dissociation of adsorbed CHCCHCC into adsorbed CCCHCC and H on Al/Co-terminated CoAl(110) with 4.4 preadsorbed O atoms per nm², 0.91 nm² of surface per periodic cell
functional: r2SCAN+rVV10//rev-vdW-DF2
remark: the same calculation in rev-vdW-DF2 missed its lab check on clean surfaces' barriers; the layer rearranges into a lower form than its reference; the energy of spin polarization is rev-vdW-DF2's; counts from the reactant's rearranged layer; the slab's lower magnetic state isn't used
reverse activation energy relative to the separately adsorbed products: 1.12 eV

MoI4 adsorbed on Si-terminated Mo3Si(110) precovered with 5.9 I per nm², 1.35 nm² cell
functional: optB88-vdW//rev-vdW-DF2
remark: the same calculation in rev-vdW-DF2 missed its lab check on clean surfaces; it may split as it lands; it binds differently on the clean surface
adsorption energy penalty vs. the clean surface (positive = weaker binding): 3.25 eV

amorphous In-Ga-Zn oxide (In:Ga:Zn = 2:3:1), Ga atom (bonded to 4 O; to 5 O without the defect; 3.90 Å from the defect) at an O vacancy holding one H (charge +1; as H on metal; the missing O was bonded to 1 In, 1 Ga and 2 Zn; nearest metals Zn at 1.9 Å, Zn at 2.0 Å, Ga at 2.1 Å, In at 2.4 Å and In at 3.3 Å)
functional: HSE06 on r2SCAN geometries
remark: such values missed their lab check; a learned potential made the glass
⁷¹Ga C_Q: -5.5 MHz

amorphous HfO<sub>2</sub>/amorphous Al<sub>2</sub>O<sub>3</sub> heterostructure, O atom (bonded to 3 Al at 1.78 to 1.93 Å; 4.3 Å from the defect's centre; 5.1 Å into the amorphous Al2O3 from the other interface) at an O vacancy (charge +2; 4.2 Å into the amorphous Al2O3 from the interface) in a stack
functional: HSE06 ΔSCF
remark: atoms' shifts narrowly missed their lab check; one small model of the interface; includes a wider rearrangement of the stack
O 1s CLS vs. mean BE inside defect-free a-Al<sub>2</sub>O<sub>3</sub>: 0.96 eV

gaseous WF4Cl2, name: dichlorotetrafluorotungsten
functional: G0W0@ωB97X-D3(BJ)//ωB97X-D3(BJ)
remark: not checked against measurements
negative of the energy of occupied level 13 relative to vacuum, counted from the highest, degenerate levels grouped: 25.7 eV
negative of the energy of occupied level 14 relative to vacuum, counted from the highest, degenerate levels grouped: 26.2 eV
negative of the energy of occupied level 15 relative to vacuum, counted from the highest, degenerate levels grouped: 37.4 eV
negative of the energy of occupied level 16 relative to vacuum, counted from the highest, degenerate levels grouped: 37.9 eV

transition state of the gas-phase reaction Mo((CH3)3CN)2(N(CH3)2)2 + SiH3OH → Mo((CH3)3CNH)((CH3)3CN)(N(CH3)2)2(OSiH3), singlet path; second reactant: a molecular model of a lone silanol, in its smallest model; surface modeled: silica
functional: ωB97X-D3(BJ)
magnitude of the imaginary vibrational frequency: 1176 cm-1
Mo–H distance for the extra bond between the two reactants: 2.23 Å
Mayer bond order of the additional Mo–H bond between the two reactants: 0.13
sum of Hirshfeld atomic charges Σq over the fragment from reactant 1: 0.28 e

elementary step Al(C<sub>2</sub>H<sub>5</sub>)<sub>3</sub>* ⟶ Al(C<sub>2</sub>H<sub>5</sub>)<sub>2</sub>* + C<sub>2</sub>H<sub>5</sub>* on Al<sub>3</sub>Ta(110) (Al termination) precovered with 2.9 N(CH<sub>3</sub>)<sub>2</sub>/nm², 1.4 nm² of surface per periodic cell
functional: rev-vdW-DF2
remark: the layer rearranges into a higher form than its reference, and a lower one may exist
r(Al···C) of the scissile bond in the transition structure: 2.64 Å
ν<sub>imag</sub> of the transition state (magnitude, slab frozen): 91 cm-1
net atomic Bader charges summed over the adsorbate in the transition state: -0.68 e
ZPE correction to E<sub>a</sub>,fwd: 0.01 eV

Zr–O bond cleavage by H<sub>3</sub>PO<sub>4</sub> in the zirconium silicate cluster model Zr(OSiH<sub>3</sub>)<sub>2</sub>(OH)-OSiH<sub>3</sub> in aqueous solution, plus 3 explicit H2O, etchant conc. 1 M, route beginning with attachment of the incoming group to the metal
functional: B3LYP-D4/C-PCM
remark: this method missed its lab check; the metal has fewer neighbors than in many solids, so may react far more easily than its film; the metal may hold too few waters; ωB97M-V's barriers on metals are below measured ones; forms with a further bridge, which can be much lower, were left out
free-energy increase ΔG at 25 °C between the two states identified by ωB97M-V as setting the barrier: 58.6 kJ mol⁻¹

bare (10-10) face of beta-Si<sub>3</sub>N<sub>4</sub>, Si atom (bonded to 3 C and Cl) of intact adsorbed SiMe3Cl, at a coverage of 0.76/nm²
functional: HSE06 ΔSCF on r2SCAN+rVV10 geometries
remark: not checked against measurements; at best metastable, as a reacted form is lower
shift of the silicon 2p3/2 binding energy from that of silicon bonded to 3 C and one Cl in trimethylsilyl chloride vapour: 0.90 eV

m-ZrO<sub>2</sub>, Cl-F pair (Cl<sub>O</sub>–F<sub>O</sub>), charge -1, spin 1/2, on the O site with 3 Zr at a mean 2.09 Å and the O site with 3 Zr at a mean 2.09 Å, about C1 symmetry, nucleus: Zr with 7 O at 2.06 to 2.26 Å, 3.19 Å from the atom with the most spin
functional: r2SCAN on HSE06 geometries
remark: hardly checked against measurements for such a metal; this charge is never the stable one; the orbital term is left out, and may be large; the isotropic part lacks core polarization; in a test radical the isotropic part was over 25% off the all-electron value
⁹¹Zr anisotropic hyperfine coupling constant b (A∥ = a + 2b): -5.23 MHz

Sr/1H-NbS<sub>2</sub> free-standing monolayer with one S2 double vacancy, both S atoms of a column removed (one Sr atom)
functional: rev-vdW-DF2
remark: the same calculation in r2SCAN+rVV10 missed its lab check; a lower state that displaces an atom of the sheet isn't counted; a site away from the opening is lower
E<sub>sheet</sub> + E<sub>free</sub> atom − E<sub>sheet</sub>+atom at the most stable site: 4.59 eV
E<sub>f</sub> at the lowest-energy site (μ_Sr = bulk Sr): -3.01 eV
energy relative to an adatom on the pristine sheet at its deepest site: 0.52 eV

amorphous multicomponent oxide with In, Ga and Zn cations in a mole ratio of 3:2:1, Ga atom (bonded to 4 O; 1.73 Å from the defect) at an O vacancy (charge +2; the missing O was bonded to 1 In and 2 Ga; nearest metals Ga at 1.7 Å, In at 2.3 Å, Ga at 2.9 Å, Ga at 3.0 Å and In at 3.5 Å)
functional: r2SCAN
remark: not checked against measurements; a learned potential made the glass; without the cell's charged background, about 0.2 eV higher per unit of positive charge; with the core hole its sign may differ
initial-state Ga 1s core-level shift (CLS) from the mean Ga binding energy in the defect-free film: 0.20 eV
defect-induced initial-state shift in the Ga 1s binding energy of the same atom: 0.24 eV

the gas-phase protolysis Mo(CH3O)F5 + CH3OH → Mo(CH3O)2F4 + HF
functional: ωB97M-V//ωB97X-D3(BJ)
remark: this method missed its lab check on activation energies
ΔH‡(298 K) relative to separated reactants on the singlet surface: 35.9 kJ mol⁻¹

amorphous indium zinc oxide with an atomic In:Zn ratio of 1:1, O atom (neighbours In at 2.07 Å (which has 5 O), In at 2.21 Å (6 O), In at 2.26 Å (6 O), In at 2.51 Å (5 O); 2.67 Å from the defect) at an O vacancy (charge 0; the missing O was bonded to 4 In; nearest metals In at 1.4 Å, In at 2.0 Å, In at 2.4 Å, In at 2.5 Å and Zn at 3.3 Å), spectrum broadened by 1 eV, photon energies calibrated using the experimental ZnO peak
functional: LAK with a full core hole on r2SCAN geometries
remark: such values missed their lab check; a learned potential made the glass
O K-edge XANES onset energy at σ = 0.25 Mb: 530.75 eV
O K-edge XAS intensity-weighted average energy (IWAE, 528–548 eV): 538.19 eV
E<sub>peak</sub> (O K-edge XAS, peak 1 of 4): 532.9 eV
O K-edge NEXAFS peak energy (2nd peak out of 4): 536.3 eV
O K-edge XANES peak position (peak 3 of 4): 538.0 eV
O K-edge XAS peak position (4th of 4 peaks): 544.7 eV

zinc-blende CdS, Ag interstitial (Ag<sub>i</sub>), using elemental reference phases for the atomic chemical potentials
functional: HSE06
remark: a lower state may be missing; not checked against measurements
formation energy for E<sub>F</sub> in the middle of the band gap: 0.67 eV
favoured charge state with the Fermi energy at the middle of the band gap: 1 e
defect formation energy ΔH<sub>D</sub>,q (q = +1, E<sub>F</sub> = E<sub>V</sub>): -0.38 eV

amorphous multicomponent oxide with In, Ga and Zn cations in a mole ratio of 3:1:1, O atom (bonded to 3 In and 1 Zn; 2.57 Å from the defect) at an O vacancy holding two H (charge 0; as two H on metals; the missing O was bonded to 4 In; nearest metals In at 2.1 Å, In at 2.2 Å, In at 2.4 Å, In at 2.6 Å and In at 3.8 Å)
functional: LAK on r2SCAN geometries
remark: such values missed their lab check; a learned potential made the glass; the structure isn't a minimum in HSE06
¹⁷O quadrupolar coupling constant C_Q: 2.00 MHz

cleavage of CH<sub>3</sub>CH<sub>2</sub>OH* into CH<sub>3</sub>CH<sub>2</sub>O* and H* on the (0001) face of ruthenium predosed with 3.1 Me-amd per square nanometre, 1.59 nm² cell, Me-amd: N,N'-dimethylacetamidinate
functional: rev-vdW-DF2
remark: not checked against measurements
ΔE<sub>rxn</sub> (species adsorbed separately): -0.21 eV

WS2, recoiling S atom, 2H polytype, bonded to 3 W, 150-atom cell at 0 K, at r2SCAN+rVV10's lattice, kicked along [-0.18 -0.82 1 0.12], 50° from pointing at a bonded neighbour, on a line that passes 0.8 Å from the W atom 3.9 Å ahead, one trajectory after a recoil of 11.9 eV
functional: r2SCAN
remark: not checked against measurements
trajectory's peak potential energy above that of the defect-free crystal: 10.24 eV

CH<sub>2</sub>CCHCCH adsorbed on the Al-terminated NiAl(100) surface
functional: RPBE//rev-vdW-DF2
remark: the same calculation in rev-vdW-DF2 missed its lab check on binding energies
ΔG<sub>ads</sub> (harmonic approximation, 200 °C, 10 Pa): -1.82 eV
ΔG<sub>ads</sub> (harmonic approximation, 300 °C, 10 Pa): -1.49 eV
ΔG<sub>ads</sub> (harmonic approximation, 400 °C, 10 Pa): -1.17 eV

a free-standing (001) film of 10 cation layers cut from α-PbO2-type (Pbcn) SnO2, indexed on a 4.7 × 5.7 × 5.2 Å cell, bare
functional: r2SCAN+rVV10
remark: not checked against measurements
layer-averaged bond length for cation layer 1 (layer 1 outermost, both faces averaged): 2.041 Å
layer-averaged bond length for cation layer 2 (layer 1 outermost, both faces averaged): 2.062 Å
layer-averaged bond length for cation layer 3 (layer 1 outermost, both faces averaged): 2.062 Å
layer-averaged bond length for cation layer 4 (layer 1 outermost, both faces averaged): 2.065 Å
layer-averaged bond length for cation layer 5 (layer 1 outermost, both faces averaged): 2.064 Å

a single Nb adatom on Mo(100)
functional: transition-state theory on r2SCAN+rVV10 with PBEsol's prefactor
remark: this method missed its lab check on barriers; the slab's magnetism may be an artefact
surface-diffusion hop rate per path, lowest-barrier direction, 25 °C: 2.1e-05 s⁻¹
surface-diffusion hop rate per path, lowest-barrier direction, 100 °C: 0.059 s⁻¹
surface-diffusion hop rate per path, lowest-barrier direction, 250 °C: 520 s⁻¹
surface-diffusion hop rate per path, lowest-barrier direction, 400 °C: 80000 s⁻¹

Re_4 cluster adsorbed on the α-cristobalite SiO<sub>2</sub>(101) surface at a coverage of 4.9 single silanols/nm², putative global minimum, unreacted with the surface
functional: r2SCAN+rVV10
remark: this method missed its lab check; may include a change of the surface itself; rests on an intact structure that is metastable against reacting with the surface
E<sub>b</sub> = [n E<sub>adatom</sub>/slab − E<sub>cluster</sub>/slab − (n − 1) E<sub>slab</sub>]/n: 3.15 eV
ΔE for detaching one adatom to infinite separation on the surface: 5.15 eV
E/atom above the bulk metal: 4.38 eV
cohesive energy per atom of the adsorbed cluster, including its bonding to the surface, vs. free atoms (positive = bound): 3.58 eV
energy to split into supported clusters of 2 and 2 atoms: 5.39 eV

unpassivated β-Ga<sub>2</sub>O<sub>3</sub>(010), reaction NH3 → NH2* + H* (dissociative adsorption), cell cross-section 1.37 nm² parallel to the surface
functional: r2SCAN+rVV10
TS distance between the H and O atoms that become bonded: 0.99 Å
TS distance between the N and Ga atoms that become bonded: 1.87 Å
d(H–N) at the TS (bond cleaved): 2.02 Å
lower bound on ν‡ (imaginary mode, absolute value): 217 cm-1

aqueous-phase rupture of the Hf–N linkage in HfF<sub>3</sub>-NH<sub>2</sub>, a molecular model of surface-oxidised hafnium nitride, by water alone, hydrolysis in pure water, 3 additional explicit water molecules
functional: ωB97M-V/SMD//B3LYP-D4
remark: this method missed its lab check; includes the metal's uptake of water; the metal may hold too few waters
electronic energy ΔE of the prereaction complex referenced to the free reactants: -211.5 kJ mol⁻¹
TS electronic energy relative to free reactants (Hf-N bond breaking): -172.9 kJ mol⁻¹
electronic energy ΔE of the product complex referenced to the free reactants: -218.5 kJ mol⁻¹

Si–O bond cleavage by HF in the low-k organosilicate cluster model Si(CH<sub>3</sub>)(OH)<sub>2</sub>-OSiH<sub>3</sub> in aqueous solution, with 2 extra explicit water molecules and 1 M etchant, via an associative route
functional: ωB97M-V/SMD//B3LYP-D4
remark: this method missed its lab check
Gibbs energy change ΔG for forming the prereaction complex from the separated reactants at 25 °C: 21.1 kJ mol⁻¹
G(TS1) − ΣG(isolated reactants) at 25 °C (Si–F bond formation and 2 H transfers): 69.6 kJ mol⁻¹
ΔG of the first intermediate (adduct) vs. separated reactants at 25 °C: 65.8 kJ mol⁻¹
TS2 free energy vs. free reactants (2 H transfers, 25 °C): 67.5 kJ mol⁻¹
relative Gibbs energy of the adduct INT2 (25 °C, separated reactants as zero): 43.9 kJ mol⁻¹
Gibbs free energy change from the separated reactants to the product complex at 25 °C: 10.7 kJ mol⁻¹

reaction Rh(C2H4)2(Cp)* + O* → Rh(C2H4)2* + cyclo[CH(O)CHCHCHCH]* on Rh(111) precovered with 5.1 O per nm², 1.57 nm² of surface per periodic cell
functional: optB88-vdW//rev-vdW-DF2
remark: the same calculation in rev-vdW-DF2 missed its lab check on clean surfaces' barriers; only an estimate, as no saddle converged; the clean surface's cell may differ in width; the clean surface's value is doubtful; it binds differently on the clean surface
TS energy shift, covered minus clean surface, gas-referenced: 1.08 eV

amorphous indium gallium oxide with an atomic In:Ga ratio of 2:1, O atom (bonded to 3 In and 1 Ga; 2.61 Å from the defect) at an O vacancy holding one H (charge -1; as H on metal; the missing O was bonded to 1 In and 2 Ga; nearest metals Ga at 1.7 Å, Ga at 1.9 Å, In at 1.9 Å, In at 3.2 Å and In at 3.3 Å)
functional: r2SCAN
remark: such values missed their lab check; a learned potential made the glass; it may ionize in a larger cell; metals trap two of the electrons, and in HSE06 such forms are almost never as stable as charge +1
¹⁷O quadrupolar coupling constant C_Q: -3.18 MHz
EFG asymmetry parameter η: 0.67

gaseous MoCl3(NEtMe), name: trichloro(ethylmethylamido)molybdenum
functional: G0W0@ωB97X-D3(BJ)//ωB97X-D3(BJ)
remark: not checked against measurements
negative of the energy of occupied level 13 relative to vacuum, counted from the highest, degenerate levels grouped: 13.2 eV
negative of the energy of occupied level 14 relative to vacuum, counted from the highest, degenerate levels grouped: 13.7 eV
negative of the energy of occupied level 15 relative to vacuum, counted from the highest, degenerate levels grouped: 13.8 eV
negative of the energy of occupied level 16 relative to vacuum, counted from the highest, degenerate levels grouped: 14.8 eV
negative of the energy of occupied level 17 relative to vacuum, counted from the highest, degenerate levels grouped: 15.5 eV
negative of the energy of occupied level 18 relative to vacuum, counted from the highest, degenerate levels grouped: 16.3 eV

beta-SiC, N interstitial (N<sub>i</sub>), defect charge +1, spin moment 2 μ<sub>B</sub>, phonon-electron scattering not included
functional: HSE06 (partly with r2SCAN force constants) + T-matrix and Boltzmann transport
remark: the same calculation in r2SCAN missed its lab check on dopants that give free carriers; the defect's scattering is probably a little low; leaves out scattering by the defect's spin or reorientation; may not be converged in the phonon mesh; from a small supercell, whose images affect the defect strongly
κ<sub>lat</sub>(300 K) at a defect concentration of 1×10¹⁷ cm⁻³: 540 W m-1 K-1
300 K lattice thermal conductivity at a defect density of 1E18 cm-3: 529 W m-1 K-1
phonon contribution to the thermal conductivity at 300 K with 1 × 10¹⁹ defects per cm³: 455 W m-1 K-1
κ<sub>latt</sub>(300 K) at a defect concentration of 1×10²⁰ cm⁻³: 269 W m-1 K-1
phonon heat conductivity for 1 × 10²¹ defects per cubic centimeter at 300 K: 119 W m-1 K-1

second transition state of water attack on the InP model cluster In(OH)<sub>2</sub>(H<sub>2</sub>O)-PH<sub>2</sub> in aqueous solution (In–P cleavage pathway), 6 further explicit waters, in pure water, hydrolysis; at this point: In-P breaks
functional: B3LYP-D4/C-PCM
In-P bond distance (bond to the leaving group): 3.437 Å
magnitude of the imaginary vibrational frequency: 31 cm-1

zinc-blende GaSb in F-43m, O on Sb's site, charge -1, O relaxed off the site, no free-carrier scattering, 1e20 defects/cm³
functional: r2SCAN + T-matrix and Boltzmann transport
remark: this method missed its lab check on dopants that give free carriers; the defect's scattering is probably a little low
mean defect-induced phonon scattering rate at 0.5 THz: 0.43 ns⁻¹
mean defect-induced phonon scattering rate at 1 THz: 11 ns⁻¹
mean defect-induced phonon scattering rate at 1.5 THz: 61 ns⁻¹
mean defect-induced phonon scattering rate at 2 THz: 110 ns⁻¹
mean defect-induced phonon scattering rate at 3 THz: 44 ns⁻¹

AlN, substitutional Ir impurity at the Al site (Ir<sub>Al</sub>), charge +1, spin 1/2, about C1 symmetry, nucleus: Al with 4 N at 1.87 to 1.88 Å, 3.25 Å from the atom with the most spin
functional: PBEsol on HSE06 geometries
local spin population from Voronoi analysis: 0.018 electrons